DFT (PBEsol) gives Pd2PtMn in #123 a DOS within ~0.4 eV of E_F of 1.003 states/eV per atom, a degree of spin polarisation around E_F of 24.68 % and a largest local magnetic moment (spin contribution) of 3.787 Bohr magnetons.
N12 predicts that La4SbSe3 in #47 has a DOS within ~0.4 eV of E_F of 0.906 states/eV per atom.
Experimentally, undoped Ag2CdGeS4 (orthorhombic, Pna2_1, Pna21) has a band gap of 2.32 eV. DFT (LDA) gives Au substituting for Cd in Ag2CdGeS4 in Pna21 (1 in 4) a computed width of the largest electronic gap close to E_F of 0.662 eV and a computed E_gap (HOMO-LUMO) of 0.000 eV.
DFT (PBEsol) gives neutral Cu on the Ni site (Cu_Ni) (site 3 of 3) in Sn2CuAu2Ni3 in #6 (calculated in a cell of 32 atoms) an average outward breathing displacement of the defect's nearest neighbours of 0.007 Å and a maximum host-atom displacement Δr_max of 0.111 Å.